First-principles data

| Compound | Symmetry | Method | r2SCAN+U frequency of the softest mode among the zone-centre optic and cell-doubling phonons [cm-1] |
|---|---|---|---|
| MnNiCuO4 | Imma | harmonic phonons (r2SCAN+U, with PBEsol+U's Born charges) | 56 |